baddeleyite (ZrO2), substitutional As impurity at the O site (As_O), charge +1, on the O site with 3 Zr at 2.05 to 2.16 Å, atom: O with 1 As at 1.97 Å and 3 Zr at 2.13 to 2.35 Å, 2.0 Å from the defect / PBEsol ΔSCF on r2SCAN geometries (remark: such values missed their lab check) / ΔE_B(O 1s) relative to the same site in the perfect lattice: 0.98 eV / ΔE_B(O 1s) relative to the perfect-crystal O site average: 0.75 eV